Calculated properties

crystal  space group  case  method  result
c-silicon  -  Mn at a substitutional site  the study of a defect (r2SCAN, against HSE06's band edges)  ΔE_f of the defect at midgap under optimal growth conditions for its formation 2.61 eV
CeHf₃O₈  P1  substitutional Sc on the Hf site  the study of a defect (r2SCAN, against HSE06's band edges)  ΔE_f of the defect at midgap under optimal growth conditions for its formation 0.75 eV
Ag2GeS3  Cmc21  Cd on Ge's site  the study of a defect (r2SCAN, against HSE06's band edges)  ΔE_f of the defect at midgap under optimal growth conditions for its formation 1.83 eV; defect formation energy at mid-gap on the lowest-energy site under the most favorable growth conditions 1.83 eV
ordered CdSe₀.₈S₀.₂  P3m1  substitutional P on the S site  the study of a defect (r2SCAN+rVV10, against HSE06's band edges)  ΔE_f of the defect at midgap under optimal growth conditions for its formation 0.83 eV
ilmenite-type LiNbO3  R-3  interstitial O  the study of a defect (r2SCAN, against HSE06's band edges)  ΔE_f of the defect at midgap under optimal growth conditions for its formation 2.23 eV; interstitial E_f at E_F = E_g/2 (elemental chemical potential) 1.10 eV
BaSr₂O₃  P3̄m1  Al interstitial  the study of a defect (r2SCAN, against HSE06's band edges)  ΔE_f of the defect at midgap under optimal growth conditions for its formation -1.31 eV; interstitial E_f at E_F = E_g/2 (elemental chemical potential) -2.38 eV
barium germanate (BaGeO₃)  P2₁2₁2₁  Ag interstitial  the study of a defect (r2SCAN, against HSE06's band edges)  ΔE_f of the defect at midgap under optimal growth conditions for its formation 1.49 eV; interstitial E_f at E_F = E_g/2 (elemental chemical potential) 1.49 eV
monoclinic gallium oxide  -  Cl interstitial  the study of a defect (r2SCAN, against HSE06's band edges)  ΔE_f of the defect at midgap under optimal growth conditions for its formation 5.20 eV; interstitial E_f at E_F = E_g/2 (elemental chemical potential) 4.00 eV
ordered Cd₀.₂Zn₀.₈Te  P3m1  substitutional Na on the Zn site  the study of a defect (r2SCAN+rVV10, against HSE06's band edges, with one trapped carrier's self-interaction removed)  ΔE_f of the defect at midgap under optimal growth conditions for its formation 0.28 eV
Sn3O4  P21/c  Tc on Sn's site  the study of a defect (r2SCAN+rVV10, against HSE06's band edges)  ΔE_f of the defect at midgap under optimal growth conditions for its formation 1.03 eV
ordered CdTe₀.₇₅Se₀.₂₅  Pmm2  substitutional As on the Te site  the study of a defect (r2SCAN+rVV10, against HSE06's band edges, with one trapped carrier's self-interaction removed)  ΔE_f of the defect at midgap under optimal growth conditions for its formation 0.56 eV
cadmium oxide (CdO)  Fm3̄m  As interstitial  the study of a defect (r2SCAN, against HSE06's band edges)  ΔE_f of the defect at midgap under optimal growth conditions for its formation 0.18 eV; interstitial E_f at E_F = E_g/2 (elemental chemical potential) 0.01 eV
geikielite (MgTiO3)  R-3  La on Ti's site  the study of a defect (r2SCAN, against HSE06's band edges, with one trapped carrier's self-interaction removed)  ΔE_f of the defect at midgap under optimal growth conditions for its formation 2.78 eV
M'-YTaO4  P2/c  Fe on Ta's site  the study of a defect (r2SCAN, against HSE06's band edges)  ΔE_f of the defect at midgap under optimal growth conditions for its formation 0.70 eV
BaSn₂S₃  P2₁/m  Na interstitial  the study of a defect (r2SCAN+rVV10, against HSE06's band edges, with one trapped carrier's self-interaction removed)  ΔE_f of the defect at midgap under optimal growth conditions for its formation 1.14 eV; interstitial E_f at E_F = E_g/2 (elemental chemical potential) -0.37 eV
ordered Mg₀.₅Hg₀.₅SiP₂  I4̄  P self-interstitial  the study of a defect (r2SCAN, against HSE06's band edges)  ΔE_f of the defect at midgap under optimal growth conditions for its formation 2.58 eV; interstitial E_f at E_F = E_g/2 (elemental chemical potential) 2.50 eV